{"compound": "regular Si atom (as a self-trapping site) near the interface of SiO2 on Si3N4", "system": "2.4 Å into the amorphous Si3N4 from interface 1, at a site bonded to 4 N", "method": "HSE", "remark": "one site in one model", "spin-only total magnetic moment of the supercell, charge state -1 [Bohr magnetons]": 1, "maximum on-site spin moment from Hirshfeld partitioning, on Si, charge state -1 [Bohr magnetons]": 0.51}
{"compound": "ring-opening step cyclo[C(O)CCHCHCHCCHCH]* -> CHCHCCHCHCHCCO* on the Rh(100) surface", "method": "r²SCAN+rVV10//rev-vdW-DF2", "remark": "not checked against measurements", "reaction energy for separately adsorbed reactants and products [eV]": -1.22}
{"compound": "H_O (one H on an O site) in amorphous In-Al-Zn oxide with In:Al:Zn = 3:1:2", "system": "10 sampled sites that can trap electrons, Fermi level at the conduction band minimum", "method": "HSE06 (relaxed in HSE06)", "remark": "a learned potential made the glass; not checked against measurements", "percentage of sites whose stable charge state is +1 [%]": 100}
{"compound": "clean Si(001)-(2×1)", "system": "reaction PH2C(CH3)3(g) → PHC(CH3)3* + H* (dissociative adsorption) at facing atoms of two dimer rows (bare Si and bare Si), 2.36 nm² cell", "method": "HSE06-D3(BJ)//r²SCAN+rVV10", "remark": "not checked against measurements; a state with two lone dangling bonds may have a lower, spin-polarized form", "reaction energy ΔE, separated reactants → product [eV]": -2.31}
{"compound": "sigma-5 (310)[001] symmetric tilt grain boundary in fcc Cu with Fe impurity", "system": "one solute atom per 0.81 nm²", "method": "r²SCAN", "remark": "only its sign was checked against measurements", "Rice-Wang embrittlement energy per solute atom, signed negative for embrittlers and positive for cohesion enhancers, solute not redistributed after cleavage [eV]": 0.44, "W_sep(segregated) − W_sep(clean), as-cleaved solute position [J m⁻²]": 0.09}
{"compound": "aqueous cleavage of the Si-O bond of Si(CH3)(OH)2-OH (a cluster model of a low-k organosilicate) by OH⁻", "system": "3 further explicit waters, etchant at 1 mol/L, associative path", "method": "DLPNO-CCSD(T)/CBS//B3LYP-D4 plus ωB97M-V/SMD solvation", "remark": "this method missed its lab check; the change with temperature is unreliable", "log10 of the Eyring rate constant per bond (s⁻¹) at 80 °C and 1 M etchant": 3.5}
{"compound": "first TS of the aqueous Sc(OH)F(H2O)-NHSc(OH)2(H2O) + HF reaction (Sc-N bond breaking, cluster model of ScN)", "system": "3 further explicit waters, etchant at 1 mol/L, a path on which the metal first binds the new group; at this point: Sc-F forms", "method": "ωB97M-V/SMD//B3LYP-D4", "Sc(central)–N(leaving) Wiberg index": 0.43, "IAO partial charge of the central Sc [e]": 1.41, "IAO partial charge of the leaving nitrogen atom [e]": -1.02, "WBI(Sc–F, forming)": 0.11}
{"compound": "ordered Hf0.5Zr0.5O2", "space_group": "Pc, monoclinic", "system": "Y–F defect pair (Y_Hf–F_O), polar orthorhombic phase, Hf and Zr in alternate (001) planes, charge -1, spin 1/2, on the O site with 1 Hf and 2 Zr at a mean 2.11 Å, about C1 symmetry, nucleus: Zr with 7 O at 2.07 to 2.21 Å, 3.31 Å from the atom with the most spin", "method": "PBEsol on HSE06 geometries", "remark": "hardly checked against measurements for such a metal; this charge is never the stable one; much of the isotropic part may be the PAW potential's error; the isotropic part is numerically unsure by about 3 MHz; the orbital term is left out, and may be large; the isotropic part lacks core polarization", "⁹¹Zr isotropic hyperfine coupling constant [MHz]": 16.7}
{"compound": "[TiO(H2PO4)2(H2O)3] = [Ti(H2PO4)2(OH)3(H2O)]⁻ + H⁺ in aqueous solution", "system": "ligand, in any protonation state: phosphate", "method": "r²SCAN-D4/SMD//B3LYP-D4 with no outer waters and a literature proton hydration energy", "remark": "the same calculation in ωB97M-V/SMD missed its lab check; the method's mean absolute error on like measurements is 4.0 log units", "−log₁₀ Ka (T = 25 °C)": -1.4}
{"compound": "reaction Al(N(CH3)2)3* → Al(N(CH3)2)2* + N(CH3)2* on Al-terminated θ-CuAl2(001) precovered with 1.1 iPr-amd per nm²", "system": "1.83 nm² cell, iPr-amd: N,N'-diisopropylacetamidinate", "method": "harmonic transition-state theory on rev-vdW-DF2", "remark": "this method missed its lab check on clean surfaces' barriers; the surface itself rearranges; may be too fast, as any rise to the separated fragments isn't counted", "lg(k_fwd/s⁻¹) at 200 °C": 2.5, "lg(k_fwd/s⁻¹) at 300 °C": 4.5, "lg(k_fwd/s⁻¹) at 400 °C": 5.9}
{"compound": "α-Al2O3", "space_group": "R-3c, rhombohedral", "system": "Zr–F defect pair (Zr_Al–F_O), charge +1, spin 1/2, about C1 symmetry, nucleus: O with 3 Al at 1.83 to 1.99 Å and 1 Zr at 2.16 Å, 2.16 Å from the atom with the most spin", "method": "r²SCAN on HSE06 geometries", "remark": "in a test radical the isotropic part was over 25% off the all-electron value", "isotropic hyperfine interaction with the oxygen-17 nucleus [MHz]": -9.09, "uniaxial hyperfine constant b of the oxygen-17 nucleus (A∥ = a + 2b) [MHz]": -5.40}
{"compound": "β-Ga2O3", "system": "O–H defect pair (O_i–H_i), net spin 1 μB at charge +2 and 0 μB at charge +1", "method": "DD-r²SCAN", "remark": "the pair isn't bound at some charges", "ΔQ (+2/+1) [amu^½ Å]": 3.08, "ΔR_max between charge states +2 and +1 [Å]": 0.29}
{"compound": "fluorinated monoclinic HfO2(-111), with 18.3 F per nm², then modified (O replaced by 2 F: 2.3 per nm²)", "system": "recoil ejection of HfF4 from the surface, kick along the outward normal to the group HfF4 as a whole with ligands that it shared with its neighbours, which has 3 Hf-F and 2 F-Hf bonds to the surface and whose Hf lies 1.52 Å below the highest atom, 1.31 nm² cell at 0 K", "method": "r²SCAN+rVV10 on r²SCAN geometries", "remark": "not checked against measurements", "unrelaxed removal energy of neutral HfF4 (all atoms fixed) [eV]": 10.98}
{"compound": "AlH(CH3)2* dissociation to AlH(CH3)* and CH3* on the Al-terminated RuAl(100) surface at a precoverage of 13.0 F nm⁻²", "system": "1.07 nm² cell", "method": "harmonic transition-state theory on optB88-vdW//rev-vdW-DF2", "remark": "the same calculation in rev-vdW-DF2 missed its lab check on clean surfaces' barriers; the surface itself rearranges; the barrier may be too high, as the path starts above the reactants' lowest state; the saddle has no imaginary mode on a rigid slab; the layer rearranges into a higher form than its reference, and a lower one may exist; the saddle is mainly another motion than the bond's breaking", "lg(k_fwd/s⁻¹) at 200 °C": -2.6, "lg(k_fwd/s⁻¹) at 300 °C": -0.3, "lg(k_fwd/s⁻¹) at 400 °C": 1.4}
{"compound": "HfB2", "space_group": "P6/mmm, hexagonal", "system": "O interstitial defect, under 1 bar of O2, if no compound forms", "method": "r²SCAN", "remark": "not checked against measurements", "log₁₀ solubility of O (O/host atomic ratio) at 100 °C": -30.8, "log₁₀ solubility of O (O/host atomic ratio) at 400 °C": -19.3, "log₁₀ solubility of O (O/host atomic ratio) at 800 °C": -14.0}
{"compound": "rock salt Al0.75Sc0.25N with Mg on 4.17% of the cation sites and Hf on 4.17% of the cation sites", "system": "stress-free, one quasi-random Al32Sc12Hf2Mg2N48 cell", "method": "HSE06 on r²SCAN+rVV10 geometries", "remark": "this method missed its lab check", "calculated bandgap (counting any defect levels) [eV]": 2.76}
{"compound": "the reaction SiH2Cl2* → SiHCl2* + H* on Si-terminated CoSi2(111) precovered with 3.4 (EtCp) per nm²", "system": "1.49 nm² cell", "method": "harmonic transition-state theory on optB88-vdW//rev-vdW-DF2", "remark": "the same calculation in rev-vdW-DF2 missed its lab check on clean surfaces' barriers; the layer has a lower arrangement that the search missed; the barrier may be too high, as the path starts above the reactants' lowest state; DFT didn't follow the whole path", "lg(k_fwd/s⁻¹) at 200 °C": 4.1, "lg(k_fwd/s⁻¹) at 300 °C": 5.3, "lg(k_fwd/s⁻¹) at 400 °C": 6.2, "log10 of the probability of reaction per impinging gas molecule at 300 °C, provided the layer does not block it": -6.3}
{"compound": "NiF2(110)", "system": "ligand transfer F* + AlCl(CH3)2 → Cl* + AlF(CH3)2, which hands Cl to a top Ni atom (originally bonded to 5 F), 1.20 nm² cell", "method": "r²SCAN+rVV10", "ZPE correction to E_ads before reaction [eV]": 0.06}
{"compound": "clean GaSb(110)", "system": "reaction SbH3(g) → SbH2* + H* (dissociative adsorption; SbH2 goes to the Ga atom and H to the Sb atom) at two bonded surface atoms (bare Ga and bare Sb), 1.58 nm² cell", "method": "HSE06-D3(BJ)//r²SCAN+rVV10", "remark": "r2SCAN+rVV10 missed its lab check on barriers", "transition-state energy relative to the adsorbed state [eV]": 0.90, "ΔE‡ measured from the infinitely separated reactants [eV]": 0.02, "reverse activation barrier Ea(rev) [eV]": 0.64}
{"compound": "bare anatase TiO2(101)", "system": "surface O atom (bonded to 2 Ti, and to Hf of the adsorbate; 0.1 Å above the adsorbate-free surface's top heavy atom; one of 2 alike) beside intact adsorbed HfI4, coverage 0.86 per nm²", "method": "r²SCAN+rVV10", "smallest bonded O–Ti distance [Å]": 1.94, "largest bond length d(O–Ti) [Å]": 2.03, "surface–adsorbate O–Hf bond length [Å]": 2.07}
{"compound": "amorphous indium-gallium oxide (2:1 In:Ga)", "system": "Ga atom (bonded to 6 O; 3.72 Å from the defect) at an O vacancy holding one H (charge +1; as H on metal; the missing O was bonded to 2 In and 2 Ga; nearest metals In at 1.9 Å, Ga at 2.0 Å, In at 2.1 Å, Ga at 2.9 Å and Ga at 3.6 Å)", "method": "r²SCAN", "remark": "not checked against measurements; a learned potential made the glass; includes a lasting rearrangement of the glass; without the cell's charged background, about 0.2 eV higher per unit of positive charge; with the core hole its sign may differ", "ΔEB(Ga 1s, initial state) with respect to the pristine-film Ga average [eV]": 0.12, "initial-state Ga 1s core-level binding energy shift relative to the same atom in the defect-free structure [eV]": 0.01}
{"compound": "ordered Ga0.125Al0.875N", "space_group": "Cm, monoclinic", "system": "Ir substitutional on Al, an ordered alloy, on the 4b site with 4 N neighbours at a mean 1.89 Å", "method": "r²SCAN", "remark": "the spin is unsure", "Ir local moment for q = 0 (PAW sphere) [Bohr magnetons]": 1.16, "Ir local moment for q = -1 (PAW sphere) [Bohr magnetons]": 1.80, "Ir local moment for q = -3 (PAW sphere) [Bohr magnetons]": 0.58}
{"compound": "Al(CH3)BrCl* → Al(CH3)Cl* + Br* on the Al-terminated D0₂₃ ZrAl3(110) surface", "method": "harmonic transition-state theory on r²SCAN+rVV10//rev-vdW-DF2", "remark": "the same calculation in rev-vdW-DF2 missed its lab check on barriers", "lg(k_fwd/s⁻¹) at 200 °C": 11.7, "lg(k_fwd/s⁻¹) at 300 °C": 11.9, "lg(k_fwd/s⁻¹) at 400 °C": 12.0, "log10 of the reverse rate constant in s⁻¹ at 300 °C, per site at unit coverages": 11.1, "log10 γ at 300 °C, γ = reaction probability per gas-surface collision": 0.0}
{"compound": "the aqueous conversion of [Zr(C3H6NO3)(OH)3(H2O)] (distorted octahedral, singlet, ligand bound by 1 amine N and 1 carboxyl O, protonated at alcohol O) to [Zr(C3H6NO3)(OH)3] (octahedral, singlet, ligand bound by 1 alcohol OH, 1 amine N and 1 carboxyl O, protonated at coordinated alcohol O)", "system": "balanced by liquid water; ligand, in any protonation state: L-serinate", "method": "ωB97M-V/SMD//B3LYP-D4 with no outer waters", "remark": "not checked against measurements", "standard Gibbs free energy change at 25 °C [kJ/mol]": -2.3}